{"compound": "Ga5InSb6", "space_group": "No. 146", "system": "neutral interstitial Sb (Sb_i), 24-atom cell", "method": "r2SCAN", "largest displacement of a host atom [Å]": 2.203}
{"compound": "As4Au2Ba3Zn2", "space_group": "No. 164", "system": "Co-for-Au substitution (Co_Au), 1 in 6", "method": "HSE06", "calculated occupied-unoccupied gap [eV]": 0.181, "total magnetic moment per cell [Bohr magnetons]": 2, "maximum spin magnetic moment on a single atom [Bohr magnetons]": 1.906}
{"compound": "CaF2", "space_group": "Fm-3m", "system": "(311) surface, 21.2 Å film", "method": "PBEsol", "IP [eV]": 7.4, "observed": "CaF2 (Fm-3m): ionisation energy = 11.96 eV (printed as work function, counted from valence band top)"}
{"compound": "Fe2Hf4PdPtSb4", "space_group": "No. 82", "method": "LDA", "cell volume per atom [Å^3/atom]": 19}
{"compound": "Ag3KS4Zr", "space_group": "No. 215", "method": "MS-PBEl", "formation energy from the elements [eV atom⁻¹]": -0.8}
{"compound": "(110) Ag2Cu3 surface", "space_group": "No. 123", "system": "7.9 Å film", "method": "HSE06", "calculated band gap [eV]": 0.0}
{"compound": "Ga8SSe4Te3", "space_group": "No. 6", "system": "neutral missing Te atom (V_Te) (site 1 of 3), 32-atom cell, from the pure elements", "method": "rVV10", "E_f [eV]": 2.1}
{"compound": "ordered Mg0.5Zn2.5Au", "space_group": "No. 12", "method": "r2SCAN", "remark": "doubtful: the k-mesh, or the interpolation on it, may be too coarse", "unit cell dimension a [Å]": 10.32}
{"compound": "Ba3Cr2NbO9", "space_group": "No. 164", "system": "neutral missing Ba atom (V_Ba) (site 2 of 2), 30-atom cell", "method": "r²SCAN+rVV10", "remark": "doubtful: the cell isn't fully relaxed", "mean density of states in a window of roughly ±0.4 eV centred on E_F [states/eV per atom]": 0.392, "degree of spin polarisation around E_F [%]": -7.25, "total magnetic moment per cell [Bohr magnetons]": 1.263, "maximum spin magnetic moment on a single atom [Bohr magnetons]": 2.359}
{"compound": "Mg4Zn3", "space_group": "No. 148", "system": "Ag-for-Mg substitution (Ag_Mg) (next to 8 Mg and 6 Zn), 1 in 16", "method": "r2SCAN", "unit cell dimension a [Å]": 12.29, "c-axis length [Å]": 5.702, "doped-site bond distance d_avg, averaged over the 14 nearest neighbours [Å]": 3.026, "ΔV_atom/V_atom [%]": -1.626}
{"compound": "As2HgRa2", "space_group": "No. 127", "system": "Se-for-As substitution (Se_As), 1 in 12", "method": "OFR2", "mean density of states in a window of roughly ±0.4 eV centred on E_F [states/eV per atom]": 0.358}
{"compound": "RuZr5", "space_group": "No. 12", "method": "PBEsol", "bulk modulus B [GPa]": 112}
{"compound": "MoNb2S8V", "space_group": "No. 25", "method": "LDA", "remark": "doubtful: it includes the strain energy of another functional's geometry", "formation energy from the elements [eV atom⁻¹]": -1.3}
{"compound": "Mn2NbV", "space_group": "No. 123", "system": "Mg-for-Mn substitution (Mg_Mn), 6.25% Mg", "method": "PBEsol", "mean density of states in a window of roughly ±0.4 eV centred on E_F [states/eV per atom]": 0.596}
{"compound": "cubic Laves phase Ir2Sc", "system": "neutral missing Sc atom (V_Sc), 24-atom cell", "method": "LDA", "mean density of states in a window of roughly ±0.4 eV centred on E_F [states/eV per atom]": 0.810}
{"compound": "AlZn3", "space_group": "No. 123", "method": "HSE06", "mean density of states in a window of roughly ±0.4 eV centred on E_F [states/eV per atom]": 0.273}